First-principles data

compound, space group, case, functional, result
tetragonal LaAgAl6, "P4/mmm, #123", -, r²SCAN, reflectivity for light of wavelength 450 nm 63 %; reflectivity for light of wavelength 550 nm 58 %; reflectivity for light of wavelength 633 nm 55 %; reflectivity for light of wavelength 650 nm 55 %
tetragonal CaCoZn2Ga, "P4/mmm, #123", -, r²SCAN, Drude plasma frequency 2.77 eV; r.m.s. Fermi speed 3.88 ×10⁵ m/s; ρ_0λ product 31.4 ×10⁻¹⁶ Ω m²; lowest free-carrier plasma energy 2.67 eV; maximum plasma frequency 2.95 eV; electrical resistivity times electron mean free path (ρ·λ) for transport along the best axis 27.3 ×10⁻¹⁶ Ω m²
C16H10Fe2N2O5S, P-1, -, r²SCAN+rVV10, electric field gradient V_zz at S 15.5 ×10²¹ V/m²; η_Q(S) 0.65; magnitude of C_Q(S) 26.0 MHz; frequency of the uppermost S NQR line 13.9 MHz
hexagonal LuPdAl, "P-62m, #189", -, r²SCAN, Drude plasma frequency 4.78 eV; r.m.s. Fermi speed 5.46 ×10⁵ m/s; ρ_0λ product 12.5 ×10⁻¹⁶ Ω m²; lowest free-carrier plasma energy 4.06 eV; maximum plasma frequency 5.97 eV; electrical resistivity times electron mean free path (ρ·λ) for transport along the best axis 7.87 ×10⁻¹⁶ Ω m²
tetragonal KGdTa2O7, "P4/mmm, #123", -, r²SCAN shifted to the HSE06 gap, photon energy hν at the 1 per micron onset of direct absorption 4.48 eV; calculated onset–gap separation (E_onset − E_gap) 0.85 eV; photon energy hν at the 10 per micron onset of direct absorption 5.70 eV; direct optical absorption coefficient α at λ = 589 nm 0.00 per μm; ideal solar conversion efficiency of a 0.5 micron thick PV cell without phonon-assisted absorption 0.1 %
tetragonal Sc4Pt3Al16, "P4/mmm, #123", -, r²SCAN, ε_2 at 3 eV excluding the intraband (Drude) term 18; ε_2 at 5 eV excluding the intraband (Drude) term 8.9
trigonal MgCdSnF6, "P312, #149", Sn-119 Mossbauer data, r²SCAN, chemical isomer shift of tin relative to SnO2 or CaSnO3 4.57 mm/s; Mössbauer quadrupole splitting of tin 0.02 mm/s; electric field gradient V_zz at Sn -0.24 ×10²¹ V/m²; η_Q(Sn) 0.00
orthorhombic BaSb2Te4, "Fdd2, #43", -, r²SCAN+rVV10, distance to the convex hull 93 meV per atom; crystal binding energy relative to isolated atoms 3.15 eV per atom; mass density 5.81 g/cm³; SOC-corrected formation energy -0.600 eV per atom